Simulation summary

| crystal | case | method | remark | result |
|---|---|---|---|---|
| an N dangling bond (backed by two Si) near the interface of Si3N4 on the polar faces of Al0.25Ga0.75N | 2.8 Å into the amorphous Si3N4 from interface 1, the metal face, (0001), of Al0.25Ga0.75N against Si3N4 | hybrid DFT (HSE06) | one site in one model; the glass itself may hold the carrier; this method missed its lab check | Fermi level position above the Al0.25Ga0.75N VBM where the stable charge state changes between +1 and 0 0.69 eV |
| O vacancy with 2 N in place of 2 O beside it near the interface of Al2O3 on Al0.25Ga0.75N(0001) | 0.8 Å into the amorphous Al2O3 from interface 1, the Ga face, (0001), of Al0.25Ga0.75N against Al2O3 | hybrid DFT (HSE06) | one site in one model; this method missed its lab check | Fermi level position above the Al0.25Ga0.75N VBM where the stable charge state changes between +1 and 0 1.43 eV; Fermi level position above the Al0.25Ga0.75N VBM where the stable charge state changes between 0 and -2 3.53 eV |
| interstitial H near the interface of SiO2 on the polar faces of Al0.25Ga0.75N | 0.0 Å into the amorphous SiO2 from interface 2, the N face, (000-1), of Al0.25Ga0.75N against SiO2, bonded to 1 O at charge +1, bonded to 1 N at charge -1 | DFT (r2SCAN) | one site in one model; the H stays a proton, with its electrons on the stack's own atoms; its depth differs with its charge; the same calculation in HSE06 missed its lab check | Fermi level position above the Al0.25Ga0.75N VBM where the stable charge state changes between +1 and -1 2.49 eV |